{"compound": "RhLaGe₃(100)", "space_group": "I4mm", "system": "4.5 Å thick", "method": "r²SCAN", "remark": "doubtful: it includes the strain energy of another functional's geometry", "specific surface energy [J/m²]": 1.09}
{"compound": "Au₄ZrLu(100)", "space_group": "C2/m", "system": "4.4 Å thick", "method": "PET-MAD-S 1.6 (machine-learned potential)", "specific surface energy [J/m²]": 1.40}
{"compound": "CsNC(010)", "space_group": "Amm2", "system": "14.4 Å thick", "method": "r²SCAN+D4", "specific surface energy [J/m²]": 0.19}
{"compound": "Ti₄SiPd(112̄0)", "space_group": "P6̄m2", "system": "9.0 Å thick", "method": "PW91", "specific surface energy [J/m²]": 1.95}
{"compound": "hexagonal WC(112̄0)", "system": "4.4 Å thick", "method": "PET-MAD-S 1.6 (machine-learned potential)", "specific surface energy [J/m²]": 4.06, "measured": "WC (P-6m2): mean surface energy = 2.8 J/m²"}
{"compound": "ZrGeO₄(001)", "space_group": "I4₁/a", "system": "5.3 Å thick", "method": "PBE", "specific surface energy [J/m²]": 0.82}
{"compound": "1T-NiTe₂(101̄0)", "space_group": "P3̄m1", "system": "6.6 Å thick", "method": "LDA", "remark": "doubtful: it includes the strain energy of another functional's geometry", "specific surface energy [J/m²]": 0.72}
{"compound": "GaBNSb(112̄0)", "space_group": "P3m1", "system": "3.4 Å thick", "method": "PBE", "remark": "doubtful: it includes the strain energy of another functional's geometry", "specific surface energy [J/m²]": 0.23}
{"compound": "ZrTiO4", "space_group": "I-4m2", "system": "(100) surface, 7.8 Å film", "method": "rigid-ion Morse (force field)", "specific surface energy [J/m²]": 1.76}
{"compound": "β-W(111)", "system": "4.0 Å thick", "method": "PBE", "remark": "doubtful: it includes the strain energy of another functional's geometry", "specific surface energy [J/m²]": 3.54, "measured": "W (Im-3m): mean surface energy = 2.9 J/m²"}
{"compound": "Bi₂Th(100)", "space_group": "P4/nmm", "system": "4.5 Å thick", "method": "PET-OMat-S (machine-learned potential)", "specific surface energy [J/m²]": 0.63}
{"compound": "PtK₂Si₂(112̄0)", "space_group": "P3̄m1", "system": "11.5 Å thick", "method": "r²SCAN", "remark": "doubtful: the cells may differ in a second way, such as a distortion that only some of them made, so their differences needn't come from the stated change", "specific surface energy [J/m²]": 0.19}